First-principles data

r2SCAN+rVV10 run on Y4C5 (yttrium carbide) (Pbam, orthorhombic) finished: theoretical density = 4.81 g/cc, energy above the lowest-energy combination of other phases = 3 meV atom⁻¹, cohesive energy (E_coh) = 6.70 eV per atom, N(EF) = 0.35 per eV per atom
r2SCAN+rVV10 run on BaCdSe2 (Pnma) finished: theoretical density = 5.73 g/cc, energy above the lowest-energy combination of other phases = 22 meV atom⁻¹, cohesive energy (E_coh) = 3.80 eV per atom
r²SCAN run on Li3LuI6 (lithium lutetium iodide) (C2, monoclinic) finished: theoretical density = 4.69 g/cc, energy above the lowest-energy combination of other phases = 15 meV atom⁻¹, cohesive energy (E_coh) = 3.10 eV per atom
r²SCAN run on CsCuHfTe3 (cesium copper hafnium telluride) (P21/m, monoclinic) finished: theoretical density = 6.20 g/cc, energy above the lowest-energy combination of other phases = -20 meV atom⁻¹, cohesive energy (E_coh) = 3.89 eV per atom
r2SCAN+rVV10 run on La2PdGa3 (Pmc21) finished: theoretical density = 7.43 g/cc, energy above the lowest-energy combination of other phases = 50 meV atom⁻¹, cohesive energy (E_coh) = 4.47 eV per atom, N(EF) = 0.60 per eV per atom
r2SCAN+U run on Ga2Al2Sb2O9 (Pbam, orthorhombic) finished: theoretical density = 5.20 g/cc, energy above the lowest-energy combination of other phases = 21 meV atom⁻¹
r²SCAN run on Th2C2As (C2/c, monoclinic) finished: theoretical density = 9.13 g/cc, energy above the lowest-energy combination of other phases = -47 meV atom⁻¹, cohesive energy (E_coh) = 6.92 eV per atom, N(EF) = 0.16 per eV per atom
r²SCAN run on calcium arsenate fluoride (P63/m, hexagonal) finished: theoretical density = 3.72 g/cc, energy above the lowest-energy combination of other phases = -26 meV atom⁻¹, cohesive energy (E_coh) = 5.22 eV per atom; vs expt.: density = 3.695 g/cm³ (svabite)
r²SCAN run on Th5Ge4As (Immm, orthorhombic) finished: theoretical density = 9.01 g/cc, energy above the lowest-energy combination of other phases = 1 meV atom⁻¹, cohesive energy (E_coh) = 5.88 eV per atom, N(EF) = 0.32 per eV per atom
GGA-PBEsol run on Ni5Ge3 (nickel germanide) (C2/c, monoclinic) finished: theoretical density = 8.86 g/cc, energy above the lowest-energy combination of other phases = -5 meV atom⁻¹, N(EF) = 0.61 per eV per atom
r2SCAN+U run on iron phosphate (Imma, orthorhombic) finished: theoretical density = 3.39 g/cc, energy above the lowest-energy combination of other phases = 18 meV atom⁻¹; vs expt.: FePO4 (α, trigonal, P3121): density = 3.05 g/cm³ (298 K, average of several determinations, X-ray crystal structure)
r²SCAN run on intermetallic PrPtAl (P-62m, hexagonal) finished: theoretical density = 9.41 g/cc, energy above the lowest-energy combination of other phases = 26 meV atom⁻¹, N(EF) = 0.62 per eV per atom
r²SCAN run on CoNiCuGe2 (Pmma) finished: theoretical density = 8.52 g/cc, energy above the lowest-energy combination of other phases = 24 meV atom⁻¹, cohesive energy (E_coh) = 4.33 eV per atom, N(EF) = 0.41 per eV per atom
r2SCAN+rVV10 run on MgCdBr4 (magnesium cadmium bromide) (R-3m, rhombohedral) finished: theoretical density = 4.56 g/cc, energy above the lowest-energy combination of other phases = 5 meV atom⁻¹, cohesive energy (E_coh) = 2.89 eV per atom
r2SCAN+rVV10 run on Ag2HgGeTeS3 (Cm, monoclinic) finished: theoretical density = 6.06 g/cc, energy above the lowest-energy combination of other phases = 42 meV atom⁻¹, cohesive energy (E_coh) = 3.06 eV per atom
r²SCAN run on intermetallic Ca2In5Bi (P4/mmm, tetragonal) finished: theoretical density = 6.70 g/cc, energy above the lowest-energy combination of other phases = 54 meV atom⁻¹, cohesive energy (E_coh) = 2.73 eV per atom, N(EF) = 0.40 per eV per atom
r2SCAN+rVV10 run on Na2HgPb (Cmcm) finished: theoretical density = 6.76 g/cc, energy above the lowest-energy combination of other phases = 23 meV atom⁻¹, cohesive energy (E_coh) = 1.75 eV per atom, N(EF) = 0.24 per eV per atom
vdW-DF-cx run on SbTe2S6 (C2/m) finished: theoretical density = 4.40 g/cc, energy above the lowest-energy combination of other phases = 61 meV atom⁻¹, N(EF) = 0.37 per eV per atom
r²SCAN run on ZnAlON (P3m1) finished: theoretical density = 4.63 g/cc, energy above the lowest-energy combination of other phases = 6 meV atom⁻¹, cohesive energy (E_coh) = 4.86 eV per atom
r²SCAN run on SnSb2Te4 (R-3m) finished: theoretical density = 6.15 g/cc, energy above the lowest-energy combination of other phases = 1 meV atom⁻¹, cohesive energy (E_coh) = 2.66 eV per atom; vs expt.: density = 6.493 g/cm³ (trigonal, calculated from lattice parameters)
r2SCAN+rVV10 run on Sr2SbBr (R-3m) finished: theoretical density = 4.33 g/cc, energy above the lowest-energy combination of other phases = 45 meV atom⁻¹, cohesive energy (E_coh) = 3.74 eV per atom
r²SCAN run on intermetallic PmCu3 (P63/mmc, hexagonal) finished: theoretical density = 7.96 g/cc, energy above the lowest-energy combination of other phases = 79 meV atom⁻¹, N(EF) = 0.58 per eV per atom
r²SCAN run on intermetallic V8Mo4Cr (C2/m, monoclinic) finished: theoretical density = 7.83 g/cc, energy above the lowest-energy combination of other phases = 31 meV atom⁻¹, cohesive energy (E_coh) = 4.94 eV per atom, N(EF) = 1.03 per eV per atom
rev-vdW-DF2 run on Pr2Nd3Se6 (praseodymium neodymium selenide) (C2/m, monoclinic) finished: theoretical density = 6.30 g/cc, energy above the lowest-energy combination of other phases = 3 meV atom⁻¹, N(EF) = 0.42 per eV per atom
r²SCAN run on intermetallic Sm2RhCu (P21/m, monoclinic) finished: theoretical density = 8.71 g/cc, energy above the lowest-energy combination of other phases = -15 meV atom⁻¹, N(EF) = 0.68 per eV per atom
r²SCAN run on CaAg4Al8 (I4/mmm) finished: theoretical density = 5.00 g/cc, energy above the lowest-energy combination of other phases = 28 meV atom⁻¹, cohesive energy (E_coh) = 3.38 eV per atom, N(EF) = 0.24 per eV per atom
r2SCAN+rVV10 run on chalcopyrite copper aluminum disulfide (I-42d, tetragonal) finished: theoretical density = 3.53 g/cc, energy above the lowest-energy combination of other phases = -53 meV atom⁻¹, cohesive energy (E_coh) = 4.48 eV per atom; vs expt.: density = 3.47 g/cm³ (chalcopyrite)
r2SCAN+U run on Ga4V2O9 (gallium vanadium oxide) (P-3c1, trigonal) finished: theoretical density = 5.89 g/cc, energy above the lowest-energy combination of other phases = 41 meV atom⁻¹
r²SCAN run on MgIrO4 (Cmmm) finished: theoretical density = 7.18 g/cc, energy above the lowest-energy combination of other phases = 40 meV atom⁻¹, cohesive energy (E_coh) = 4.83 eV per atom, N(EF) = 0.26 per eV per atom
r²SCAN run on CuIn2Se4 (copper indium selenide) (I-4, tetragonal) finished: theoretical density = 5.48 g/cc, energy above the lowest-energy combination of other phases = 56 meV atom⁻¹, cohesive energy (E_coh) = 3.20 eV per atom, N(EF) = 0.71 per eV per atom
r2SCAN+rVV10 run on Cd2GeTe4 (I-4) finished: theoretical density = 5.84 g/cc, energy above the lowest-energy combination of other phases = 5 meV atom⁻¹, cohesive energy (E_coh) = 2.70 eV per atom
r²SCAN run on Ca2IrPdP2 (Pmc21) finished: theoretical density = 6.22 g/cc, energy above the lowest-energy combination of other phases = 58 meV atom⁻¹, cohesive energy (E_coh) = 4.77 eV per atom, N(EF) = 0.62 per eV per atom